Calculated properties

According to WC, a Ge dopant on an As site (site 1 of 2) in In4NAs3 (No. 38) (1 out of 12) has an average DOS within approximately ±0.4 eV of the Fermi level of 0.226 states/eV per atom.
According to r²SCAN+SOC, a neutral Al-on-Cu antisite in IrCu2Al3 (P4/mmm) (24-atom cell) has an average DOS within approximately ±0.4 eV of the Fermi level of 0.291 states/eV per atom.
According to mTASK, BaAuSn3 (No. 107) has an average DOS within approximately ±0.4 eV of the Fermi level of 0.248 states/eV per atom.
According to PBEsol, a Se dopant on a S site in PtRh2S4 (No. 141) (1 out of 16) has an average DOS within approximately ±0.4 eV of the Fermi level of 0.509 states/eV per atom.
At the vdW-DF2 level, a Pb dopant on a Ti site (site 3 of 3) in Hf2Ti5N7 (No. 166) (6.67% Pb doping) shows an average DOS within approximately ±0.4 eV of the Fermi level of 0.402 states/eV per atom.
At the LDA level, CaZn (No. 63) shows an average DOS within approximately ±0.4 eV of the Fermi level of 0.784 states/eV per atom.
According to v2-sregTM, TaRhNi4 (No. 216) has an average DOS within approximately ±0.4 eV of the Fermi level of 1.083 states/eV per atom.
According to r²SCAN, a S dopant on a C site (site 2 of 2) in TiMoC (No. 160) (1 out of 8) has an average DOS within approximately ±0.4 eV of the Fermi level of 0.678 states/eV per atom.
According to r²SCAN, a Fe dopant on a Rh site in CrRh3 (No. 221) (1 out of 24) (remark: doubtful) has an average DOS within approximately ±0.4 eV of the Fermi level of 0.980 states/eV per atom and a spin polarization near the Fermi level of 26.09 %.
According to r²SCAN+D3(BJ)-ATM, BaPd3Ga4 (No. 123) has an average DOS within approximately ±0.4 eV of the Fermi level of 0.421 states/eV per atom.
At the LDA level, a Pb dopant on a Tl site in TlTe (No. 15) (1 out of 16) (remark: doubtful) shows an average DOS within approximately ±0.4 eV of the Fermi level of 0.232 states/eV per atom.
At the PBEsol level, a Sn dopant on a Zn site in ordered CaMg1.5Zn0.5 (No. 166) (1 out of 4) shows an average DOS within approximately ±0.4 eV of the Fermi level of 0.619 states/eV per atom.
According to optB88-vdW, a Ni dopant on a Pt site (11-fold site) in beta-Pt2Si (5.56% Ni doping) has an average DOS within approximately ±0.4 eV of the Fermi level of 0.221 states/eV per atom.
According to r²SCAN+SOC, a neutral missing Ba atom in Ba2MgGa4Al3 (No. 115) (supercell of 30 atoms) has an average DOS within approximately ±0.4 eV of the Fermi level of 0.347 states/eV per atom.
According to HSE06, Cs substituting for Ba in BaSi2 (P6/mmm) (4.17% Cs) has an average DOS within approximately ±0.4 eV of the Fermi level of 0.435 states/eV per atom.
At the PBEsol level, CoNi5Al9 (R3) shows an average DOS within approximately ±0.4 eV of the Fermi level of 0.346 states/eV per atom and a mixing enthalpy with respect to P-3m1 Co2Al3 and P-3m1 Ni2Al3 of -5.332 meV/atom.
At the HSE06 level, a neutral Pt-on-Si antisite (3-fold site) in YPtSi2 (P21/m) (32-atom cell) shows an average DOS within approximately ±0.4 eV of the Fermi level of 0.272 states/eV per atom.
At the HSE03 level, a neutral Ca-on-Ga antisite in ordered Ba0.5Ca0.5PtGa (No. 164) (supercell of 24 atoms) shows an average DOS within approximately ±0.4 eV of the Fermi level of 0.522 states/eV per atom.
According to HSE06, a Li dopant on a Nb site in A15 Nb3Au (1 out of 24) has an average DOS within approximately ±0.4 eV of the Fermi level of 0.865 states/eV per atom.
At the HSE06 level, a neutral Ag vacancy (site 2 of 3) in Pd3Ag2Al (C2/m) (36-atom cell) shows an average DOS within approximately ±0.4 eV of the Fermi level of 0.211 states/eV per atom.
At the r²SCAN+SOC level, Mg2RuPt9 (No. 123) shows an average DOS within approximately ±0.4 eV of the Fermi level of 0.882 states/eV per atom.
At the PBEsol level, MoIr4Cu3Al4 (No. 5) shows an average DOS within approximately ±0.4 eV of the Fermi level of 0.493 states/eV per atom, a Hill shear modulus of 82.06 GPa, a modulus of elasticity (Hill average) of 218.0 GPa, a Poisson's ratio νH in the Hill approximation of 0.329, a longitudinal wave speed cL in a polycrystal of 5.212 km s⁻¹ and a speed of sound (shear waves, polycrystal) of 2.634 km s⁻¹.
At the MVS level, a neutral Bi self-interstitial in Pd6AgBi (No. 123) (supercell of 32 atoms) shows an average DOS within approximately ±0.4 eV of the Fermi level of 0.477 states/eV per atom.
According to HSE06, W2Mo5 (No. 139) has an average DOS within approximately ±0.4 eV of the Fermi level of 0.430 states/eV per atom.
At the PBEsol level, La2AgZn4Ge3 (No. 21) shows an average DOS within approximately ±0.4 eV of the Fermi level of 0.302 states/eV per atom.
At the PBEsol level, C substituting for P in CrPd5P (P4/mmm) (1 in 4) shows an average DOS within approximately ±0.4 eV of the Fermi level of 0.708 states/eV per atom, a spin polarization near the Fermi level of 69.94 %, a net spin magnetic moment per cell of 12.86 μB and a max. atomic spin moment ms of 3.053 μB.
At the r²SCAN level, a Na dopant on a Cu site in B2 PdCu (1 out of 16) (remark: doubtful: the average over energy may be far from the value at the Fermi level itself, and can even change the other way) shows an average DOS within approximately ±0.4 eV of the Fermi level of 0.901 states/eV per atom.
According to r²SCAN+SOC, a Mo dopant on a Ta site (site 2 of 7) in ordered Ta0.9375Nb0.0625 (No. 65) (1 out of 45) has an average DOS within approximately ±0.4 eV of the Fermi level of 1.287 states/eV per atom.
At the r²SCAN level, an atomically thin sheet of PdSnSe3 (remark: doubtful: the average over energy may be far from the value at the Fermi level itself, and can even change the other way) shows an average DOS within approximately ±0.4 eV of the Fermi level of 0.427 states/eV per atom.
According to vdW-DF3-opt2, IrRh3Cu3 (No. 176) has an average DOS within approximately ±0.4 eV of the Fermi level of 1.050 states/eV per atom.
At the r²SCAN level, Cu substituting for Pd (13-fold site) in Pd6Al5 (C2/m) (1 in 18) shows an average DOS within approximately ±0.4 eV of the Fermi level of 0.349 states/eV per atom.
At the HSE06 level, Ni5Pt3Pd6Al2 (No. 5) (remark: doubtful) shows an average DOS within approximately ±0.4 eV of the Fermi level of 0.308 states/eV per atom.